Computed values

Crystal & Space group & System & Functional & Remark & Result \\
\hline
AgCuSr (112̄0) & P6̄m2, hexagonal & 11.2 Å thick & DFT (LDA) & - & work function 2.94 eV \\
Ir₆Nb₇ & R3̄m, rhombohedral & neutral Nb monovacancy (VNb) (8-fold site), 52-site supercell & DFT (PBEsol) & - & density of states within about 0.4 eV of the Fermi level 0.850 states/eV per atom \\
InGa4As5 & Cm & (010) surface, 8.1 Å film & BEEF-vdW & doubtful: it includes the strain energy of another functional's geometry & surface energy 0.55 J/m² \\
Au₆Co₂Pd & C2/m, monoclinic & - & HISS & - & volume 16.3 Å³ per atom \\
Al₃As₂P & Imm2, orthorhombic & - & DFT (r2SCAN) & doubtful & electron effective mass 0.32 electron masses \\
CSb₂Sc₂Y₂ & I4/mmm, tetragonal & - & SOGGA & - & density of states within about 0.4 eV of the Fermi level 0.712 states/eV per atom \\
VPt3S2Se6 & Pm & - & rVV10 & - & lattice constant a 5.328 Å; lattice constant b 3.705 Å; lattice constant c 12.86 Å; density 7.684 g/cm³; mean distance to the nearest neighbour 2.496 Å; β of the conventional cell 90.36 ° \\
AlCd₂In₃O₈ & R3̄m, rhombohedral & - & hybrid DFT (HSE06) & - & theoretical widest gap near the Fermi level 2.732 eV; theoretical gap between filled and empty levels 2.732 eV \\
NbTe₅ & Cmcm, orthorhombic & neutral Te monovacancy (VTe) (6-fold site), 36-site supercell & mBEEF & - & density of states within about 0.4 eV of the Fermi level 0.372 states/eV per atom \\
Cs₄O₄Pt & I4/m, tetragonal & N dopant on an O site (NO), 1 of 16 replaced & SevenNet-0 (machine-learned potential) & - & substitution energy 3.93 eV \\
GeSi₄Sn & I4̄m2, tetragonal & Bi dopant on a Sn site (BiSn), 1 of 5 replaced & hybrid DFT (HSE06) & - & theoretical widest gap near the Fermi level 0.730 eV; theoretical gap between filled and empty levels 0.000 eV \\
NbTa₁₀ & C2/m, monoclinic & - & DFT (PBEsol) & - & bulk modulus 205 GPa \\
CMg₂Sc₆ & Fm3̄m, cubic & neutral N interstitial defect (Nᵢ), supercell size: 36 atoms, reference: pure elements & PET-OMat-S (machine-learned potential) & - & formation energy -4.15 eV \\
Sc₈Y (110) & I4/mmm, tetragonal & 20.7 Å thick & MS1 & doubtful: it includes the strain energy of another functional's geometry & surface energy 1.20 J/m² \\
As₂GeHf₆ (101̄0) & P6̄2m, hexagonal & 18.7 Å thick & HSE12s & - & theoretical band gap 0.00 eV \\
AlAu₂Ti (110) & Fm3̄m, cubic & 11.3 Å thick & r²SCAN+SOC & - & work function 4.65 eV \\
L12 FePd₃ & Pm3̄m, cubic & Rh dopant on a Fe site (RhFe), 1 of 8 replaced & DFT (r2SCAN) & doubtful & net spin moment of the cell 32.55 μB \\
AlCa₂Cu₃Ge₄ & P4̄m2, tetragonal & Ga dopant on a Ge site (GaGe) (site 2 of 3), 25% Ga substitution & HLE17 & - & density of states within about 0.4 eV of the Fermi level 0.298 states/eV per atom \\
Cs₂P₂Se₆Zn & P1̄, triclinic & Cl dopant on a Se site (ClSe) (site 1 of 6), 1 of 24 replaced & N12 & doubtful: it includes the strain energy of another functional's geometry & substitution energy -0.15 eV \\
Mg2ZrRh & F-43m & neutral Mg vacancy (next to 4 Mg and 4 Zr), 32-atom cell & rMGGAC & - & density of states within about 0.4 eV of the Fermi level 0.661 states/eV per atom \\
CrMo₃Nb₄ & P4/mmm, tetragonal & Zr dopant on a Nb site (ZrNb) (8-fold site), 1 of 16 replaced & DFT (r2SCAN) & - & density of states within about 0.4 eV of the Fermi level 0.836 states/eV per atom \\
S₄TaW & Pmmn, orthorhombic & - & rVV10 & - & formation energy -1.02 eV per atom \\
RbLiWO4 & I-4 & (100) surface, 11.5 Å film & DFT (r2SCAN) & - & ionization energy 7.03 eV \\
CuFePd₂ (100) & I4/mmm, tetragonal & 9.7 Å thick & hybrid DFT (HSE06) & - & work function 4.60 eV \\